Simulation summary

crystal	symmetry	experimental value	method	result
AlInO₃	P6₃/mmc	-	HSE06 hybrid DFT	theoretical least direct gap 4.39 eV; theoretical band gap with spin-orbit coupling 4.06 eV
Al₃ZnSiN₅	Cm	-	r2SCAN meta-GGA	theoretical least direct gap 2.85 eV
In2Ti2O7	Fd-3m	-	HSE06 hybrid DFT	theoretical least direct gap 2.28 eV; theoretical band gap with spin-orbit coupling 2.06 eV; density 5.96 g/cm³; energy above competing phases 126 meV/atom
RuTiTe	F-43m	-	HSE06 hybrid DFT	theoretical least direct gap 1.96 eV
AlSiO2N	Pca21	-	HSE06 hybrid DFT	theoretical least direct gap 4.63 eV
Al4BiSb3	R3m	-	HSE06 hybrid DFT	theoretical least direct gap 1.44 eV
(NO)(PF₆) (nitrosonium hexafluorophosphate)	P2₁3	-	HSE06 hybrid DFT	theoretical least direct gap 4.65 eV
MgAg₂SiSe₄	I-42m	-	HSE06 hybrid DFT	theoretical least direct gap 1.86 eV
TiS2	P63/mmc	TiS2 (P-3m1): density 3.22 g/cm³ (approximate)	HSE06+D3	theoretical least direct gap 1.44 eV; density 3.39 g/cm³; energy above competing phases 166 meV/atom
Tl2BiInSe4	R-3m	-	HSE06 hybrid DFT	theoretical least direct gap 0.68 eV
RbBaYWO6	P42/mmc	-	HSE06 hybrid DFT	theoretical least direct gap 3.89 eV
SiSF₈	P-4	-	HSE06+D3	theoretical least direct gap 7.48 eV; density 2.03 g/cm³; energy above competing phases 70 meV/atom